{"compound": "reaction Sc(C2H5)Cp2* + H* → ScCp2* + C2H6* on Al/Sc-terminated Al3Sc(111)", "method": "rev-vdW-DF2", "remark": "this method missed its lab check", "Ea relative to separately adsorbed reactants [eV]": 0.99}
{"compound": "wurtzite ZnO with Mg on 66.7% of the cation sites", "system": "(0001) film at +2% biaxial strain, one quasi-random Mg32Zn16O48 cell", "method": "r2SCAN+rVV10", "remark": "not checked against measurements", "static dielectric constant perpendicular to c at fixed strain": 6.29, "εzz (static, z ∥ c) at constant strain": 8.44}
{"compound": "fourth intermediate in the aqueous cleavage of the Si-N bond of Si(NH2)3-NH2 (a cluster model of silicon nitride) by water (helped by HF)", "system": "3 further explicit waters, etchant at 1 mol/L, associative path; at this point: adduct", "method": "B3LYP-D4/C-PCM", "Si-N bond distance (bond to the leaving group) [Å]": 1.776, "internuclear separation R(Si–O) of the new bond [Å]": 1.748, "angle between the newly bound group and the leaving group at the reaction center [°]": 95}
{"compound": "the reaction cyclo[CH(SiCl3)CHCHCHCH]* → cyclo[CH(SiCl2)CHCHCHCH]* + Cl* on Ni/Si-terminated NiSi(111)", "method": "rev-vdW-DF2", "transition-state Si–Cl bond length for the bond being broken [Å]": 2.73, "magnitude of the imaginary frequency at the transition state in the rigid-slab approximation [cm^-1]": 114, "net charge on the adsorbate at the saddle point (Bader partitioning) [e]": -2.27, "ΔE_ZPE‡ for the forward reaction [eV]": -0.04}
{"compound": "Ru(0001) with one hcp-bound O atom per four top-layer Ru atoms (2×2 periodicity)", "system": "surface Ru atom (bonded to O and 9 Ru, and to N of the adsorbate; 0.9 Å below the adsorbate-free surface's top heavy atom) beside intact adsorbed HfCp(NMe2)3, coverage 0.99 per nm²", "method": "r2SCAN ΔSCF on r2SCAN+rVV10 geometries", "remark": "its lab check passed, but had no case like this", "BE(Ru 3d5/2) relative to the Fermi edge with single-line experimental calibration [eV]": 280.14, "Ru 3d5/2 binding energy shift relative to the substrate peak [eV]": 0.14, "initial-state term of ΔEB(Ru 3d5/2) relative to the substrate line [eV]": 0.14, "relaxation contribution to the Ru 3d5/2 chemical shift with respect to the substrate peak [eV]": 0.00}
{"compound": "Ce-doped InGaZnO4 (R3m, 25% of Ga sites substituted, 3.1×10²¹ cm⁻³)", "system": "crystal with Ga and Zn in separate layers, periodic array of neutral dopants, at the undoped r2SCAN lattice, no spin-orbit coupling", "method": "HSE06 on r2SCAN geometries", "remark": "not checked against measurements", "conduction band velocity normalized to the undoped band's at the level one electron per dopant would reach (corrected for the dopant array's band folding)": 0.99, "conduction-band unfolding weight at the nominal Fermi energy for one electron per impurity [%]": 75, "Ce character of the CB (at EF for 1 e⁻ per dopant) [%]": 8.1, "site-projected conduction-band weight (replaced atom, before doping, at the level reached with one electron per dopant) [%]": 4.3}
{"compound": "gaseous [Be(OiPr)2]2", "method": "PBE0-D3(BJ)", "shortest Be–O bond distance between the central atom and a ligand [Å]": 1.453, "longest Be-O bond length, centre to ligand [Å]": 1.579, "intrinsic atomic orbital charge on the central Be [e]": 1.62, "Q_Bader of the central Be [e]": 1.73, "M–M distance, where M is the central atom [Å]": 2.199}
{"compound": "ZnSe", "space_group": "F-43m, No. 216", "system": "shear displacement of 1/2[1-10] across the (111) slip plane, in the shuffle set, with 10×10²⁰ free electrons per cm³", "method": "r2SCAN", "remark": "not checked against measurements", "unstable stacking fault energy γ_usf with relaxation only normal to the slip plane [mJ/m²]": 711, "normalized displacement at the GSFE curve maximum, with atoms relaxed only normal to the fault plane": 0.5, "maximum restoring stress, relaxation along the plane normal only [GPa]": 5.82}
{"compound": "amorphous Al2O3 with 7.2 OH per nm²", "system": "reaction Ti(NMe2)4 → TiC8H24N4(H)* (in which the surface's O-H bond parts, with what it took from the surface in brackets; Ti(NMe2)4 = tetrakis(dimethylamido)titanium), 1.11 nm² cell", "method": "r2SCAN+rVV10", "remark": "one patch of a glass that a learned potential made; the slab has a lower form", "d(N–H) of the new bond in the product [Å]": 1.04}
{"compound": "MoO2(NH2)Cl* dissociation to MoO2(NH)Cl* and H* on the Mo/N termination of β-Mo2N(001)", "method": "RPBE//rev-vdW-DF2", "activation energy from the adsorbed reactant [eV]": 1.61}
{"compound": "oxygen impurity at the asymmetric Σ9 CSL boundary on (111)/(-1-15), tilted about [1-10], in fcc Cu", "system": "one solute atom per 1.00 nm²", "method": "RPBE", "remark": "only its sign in r2SCAN was checked against measurements", "effect of solute on work of separation, per solute atom, Rice-Wang (positive = cohesion-enhancing, negative = embrittling), without solute rearrangement to other surface sites [eV]": -1.15}
{"compound": "4H-SiC", "space_group": "P63mc", "system": "F on C's site, on the quasi-cubic site of C, net spin 1 μB at charge +2 and 0 μB at charge +1", "method": "HISS", "remark": "one charge is never the lowest (negative U); such values missed their lab check", "lattice relaxation energy in charge state +2, starting from the relaxed structure of charge state +1 [eV]": 1.17, "Huang–Rhys S of the final charge state +2 after a vertical transition at the geometry of charge state +1": 39, "effective phonon energy ħΩ in charge state +2, along the +2/+1 configuration coordinate [meV]": 29, "lattice relaxation energy in charge state +1, starting from the relaxed structure of charge state +2 [eV]": 0.82, "Huang–Rhys S of the final charge state +1 after a vertical transition at the geometry of charge state +2": 21, "effective phonon energy ħΩ in charge state +1, along the +2/+1 configuration coordinate [meV]": 35}
{"compound": "Br-adsorbed Ag(100) (θ = 12.0 Br/nm², initially adsorbate-free surface)", "system": "reaction HBr(g) → Br(surface) + 1/2 H2(g), 1.33 nm² cell", "method": "r2SCAN+rVV10", "remark": "this method missed its lab check; a rebuilt layer, which a real surface needn't reach", "mean ΔE_rxn from zero up to this coverage [eV]": -0.98}
{"compound": "clean (110) surface of tungsten", "system": "inhibitor layer of butyl(dimethylamino)dimethylsilane (bound by SiMe2(nBu)(NMe2) → SiC8H20N* + ½ H2), 1.48 nm² cell", "method": "RPBE//r2SCAN+rVV10", "remark": "r2SCAN+rVV10 missed its lab check on layers' densities and losses", "differential adsorption reaction energy per molecule, 0 → 0.7 molecules/nm² (negative = exothermic) [eV]": 0.51, "differential adsorption reaction energy per molecule, 0.7 → 1.3 molecules/nm² (negative = exothermic) [eV]": 0.84, "differential adsorption reaction energy per molecule, 1.3 → 2 molecules/nm² (negative = exothermic) [eV]": 2.00, "differential adsorption reaction energy per molecule, 2 → 2.7 molecules/nm² (negative = exothermic) [eV]": 2.27}
{"compound": "Si(100)-(2×1), with one OH and one H on each dimer, and every OH on the same side of the row", "system": "O atom (in CO; bonded to C) of reacted CO (inserted into a surface Si-Si bond), coverage 0.85 per nm²", "method": "r2SCAN on r2SCAN+rVV10 geometries", "remark": "other products may be lower", "ground-state QTAIM charge of O [e]": -1.11}
{"compound": "gas-phase ion-pair formation e⁻ + Hf(CH2Ph)Cl3 → Hf(CH2Ph)Cl2⁺ (rearranged) + Cl⁻ + e⁻", "method": "ωB97M-V//ωB97X-D3(BJ)", "remark": "not checked against measurements", "reaction threshold energy from thermochemistry at 0 K [eV]": 7.14}
{"compound": "slab model of the orthorhombic Pca21 ZrO2 (101) surface (free-standing, 8 cation layers)", "system": "polar axis c, with 1 × (O replaced by NH) on each face per 37 Å² cell", "method": "r2SCAN+rVV10", "remark": "not checked against measurements; it may have no barrier to the lower form; only metastable", "average nearest-neighbour bond length in cation plane 1 starting from the polarisation's positive face [Å]": 2.081, "average nearest-neighbour bond length in cation plane 2 starting from the polarisation's positive face [Å]": 2.148, "average nearest-neighbour bond length in cation plane 3 starting from the polarisation's positive face [Å]": 2.141, "average nearest-neighbour bond length in cation plane 4 starting from the polarisation's positive face [Å]": 2.135, "average nearest-neighbour bond length in cation plane 5 starting from the polarisation's positive face [Å]": 2.134, "average nearest-neighbour bond length in cation plane 6 starting from the polarisation's positive face [Å]": 2.139}
{"compound": "pseudomorphic V on bare MgO(100)", "method": "rev-vdW-DF2", "remark": "the same calculation in r2SCAN+rVV10 missed its lab check on wetting; a layer relaxed to another structure in this method", "layer 2 addition energy per atom, relative to the equilibrium bulk metal [eV]": -0.42, "layer 3 addition energy per atom, relative to the equilibrium bulk metal [eV]": -0.20}
{"compound": "aqueous cleavage of the Sn-O bond of Sn(OH)3-OIn(OH)2(H2O) (a cluster model of an oxide of In, Ga, Zn or Sn, such as IGZO or ITO) by water", "system": "3 further explicit waters, in pure water, hydrolysis", "method": "ωB97M-V/SMD//B3LYP-D4", "remark": "this method missed its lab check; the metal has fewer neighbors than in many solids, so may react far more easily than its film; the metal may hold too few waters; ωB97M-V's barriers on metals are below measured ones; forms with a further bridge, which can be much lower, were left out", "ΔG‡ component at 25 °C from the electronic energy in vacuum [kJ/mol]": 59.6, "solvation contribution to the Gibbs free energy of activation (implicit solvent, 25 °C) [kJ/mol]": -10.1, "ΔZPE‡ at 25 °C [kJ/mol]": 0.2, "thermal enthalpy correction to ΔG‡ (excluding ZPE) at 25 °C [kJ/mol]": -2.4, "contribution of the entropy of activation to ΔG‡ at 25 °C (−TΔS‡) [kJ/mol]": 4.0}
{"compound": "amorphous InGaO_x (In/Ga = 1/2)", "system": "O atom (bonded to 1 In and 2 Ga at 1.83 to 2.14 Å), defect-free, quenched sample 2", "method": "HSE06 on r2SCAN geometries", "remark": "such values missed their lab check; a learned potential made the glass", "¹⁷O quadrupolar coupling constant C_Q [MHz]": 5.55}
{"compound": "OH adsorbed at the bare (0001) face of β-Si3N4", "system": "coverage 0.67 per nm², intact", "method": "RPBE-D3//r2SCAN+rVV10", "remark": "not checked against measurements; the surface is metastable, as it has a lower form", "binding energy to the surface (negative if bound) [eV]": -4.16}
{"compound": "Dy2O3", "space_group": "Ia-3, No. 206", "system": "point defect H_O", "method": "HSE06", "remark": "a further charge may be stable; this method missed its lab check", "maximum stable charge state, q_max [e]": 1, "lowest stable charge state q [e]": -1}
{"compound": "[Ga(OH)(H2O)5]²⁺(aq) ⇌ [Ga(OH)2(H2O)4]⁺(aq) + H⁺(aq)", "method": "r2SCAN-D4/SMD//B3LYP-D4 with no outer waters and a literature proton hydration energy", "remark": "the same calculation in ωB97M-V/SMD missed its lab check; the method's mean absolute error on like measurements is 4.0 log units", "pKa value at 25 °C": 0.0}
{"compound": "dissociative electron ionisation of an isolated SbH2I molecule into SbH2⁺, atomic iodine and 2 outgoing electrons", "method": "PBE0-D3(BJ)//ωB97X-D3(BJ)", "remark": "not checked against measurements", "reaction threshold energy from thermochemistry at 0 K [eV]": 10.89}
{"compound": "process MoF3Cl(g) + e⁻ → MoF3(g) + Cl⁺(g) + 2e⁻", "method": "ωB97M-V//ωB97X-D3(BJ)", "remark": "not checked against measurements", "reaction threshold energy from thermochemistry at 0 K [eV]": 16.24}
{"compound": "AlF2 adsorbed on the Mo(111) surface", "method": "RPBE//rev-vdW-DF2", "remark": "the same calculation in rev-vdW-DF2 missed its lab check", "formation energy relative to Al(s), HF(g) and H2(g) [eV]": -4.25}
{"compound": "interstitial H near the a-HfO2/a-In2O3 interface", "system": "6.8 Å into the amorphous In2O3 from interface 2, bonded to 1 O at charge +1, bonded to 2 In at charge -1, Fermi level at the VBM of amorphous In2O3, against H2 molecules", "method": "HISS", "remark": "one site in one model; not converged with the cell's size; not checked against measurements", "defect formation energy in charge state 0 [eV]": 2.43}
{"compound": "deposition of NbSi2(s) from NbI5(g) and 9/2 SiH3CH3(g), releasing 5/2 SiI2(g), 27/4 H2(g) and 9/2 CH3(g)", "method": "RPBE//rev-vdW-DF2", "remark": "this method missed its lab check, putting depositions too far uphill", "ΔE_elec of reaction [eV]": 10.61, "ΔG_rxn (200 °C, each gas at 1 bar) [eV]": 4.61, "ΔG_rxn (300 °C, each gas at 1 bar) [eV]": 3.53, "ΔG_rxn (400 °C, each gas at 1 bar) [eV]": 2.44}
{"compound": "amorphous indium gallium zinc oxide with an atomic ratio of In:Ga:Zn = 1:3:6", "system": "Zn atom (bonded to 4 O; to 5 O without the defect; 2.51 Å from the defect) at an O vacancy holding one H (charge +1; as H on metal; the missing O was bonded to 2 Ga and 2 Zn; nearest metals Ga at 1.8 Å, Ga at 2.3 Å, Zn at 2.3 Å, Zn at 2.5 Å and Zn at 3.2 Å)", "method": "r2SCAN", "remark": "such values missed their lab check; a learned potential made the glass", "⁶⁷Zn quadrupole coupling constant (C_Q) [MHz]": 30.1, "EFG asymmetry parameter η": 0.83}
{"compound": "NbP", "space_group": "I41md", "system": "free-standing 0.78 nm diameter [100] nanowire, 10 atoms per repeat, as Nb5P5", "method": "r2SCAN", "mean bond-length relaxation (d_relaxed − d_ideal)/d_ideal from the ideal cut [%]": -0.5, "largest center-to-center distance between atoms across the nanowire [Å]": 7.3}
{"compound": "[Zr(OH)4(H2O)2](aq) + NCS⁻(aq) + H⁺(aq) ⇌ [Zr(NCS)(OH)3(H2O)2](aq) + H2O", "system": "ligand, in any protonation state: thiocyanate", "method": "ωB97M-V/SMD//B3LYP-D4 with 12 explicit outer waters plus a DLPNO-CCSD(T) correction found without them", "remark": "not checked against measurements, and ωB97M-V/SMD's mean absolute error on binding constants is 1.8 log units", "log Keq at 25 °C": 5.2}
{"compound": "gaseous Si(OH)(OtBu)2", "system": "name: bis(tert-butoxo)(hydroxo)silicon", "method": "binary-encounter-Bethe (BEB) theory on Hartree-Fock orbitals with an ωB97M-V threshold", "remark": "not checked against measurements", "electron-impact total ionization cross section (TICS) at 50 eV [Å²]": 25.2, "electron-impact total ionization cross section (TICS) at 70 eV [Å²]": 27.4, "electron-impact total ionization cross section (TICS) at 100 eV [Å²]": 27.2, "electron-impact total ionization cross section (TICS) at 200 eV [Å²]": 22.1, "electron-impact total ionization cross section (TICS) at 500 eV [Å²]": 13.2, "electron-impact total ionization cross section (TICS) at 1000 eV [Å²]": 8.05}